DFT results

| Compound | Case | Method | Remark | Result |
|---|---|---|---|---|
| pristine Mo(110) | reaction CHO2* → CHO* + O* at a full inhibitor layer of HCOOH (bound by HCOOH → CHO2* + ½ H2; 7.2 per nm²), slab cell with a surface area of 1.54 nm² | RPBE//r2SCAN+rVV10 | r2SCAN+rVV10 missed its lab check on layers' densities and losses; the products may lie far above their lowest places | reaction energy ΔE, products in the adsorbed state 1.70 eV |
| the reaction (MeCp)* + O* → cyclo[C(CH2)CHCHCHCH]* + OH* on Ru(0001) | - | r2SCAN+rVV10//rev-vdW-DF2 | not checked against measurements | energy of reaction with all species adsorbed separately 0.14 eV |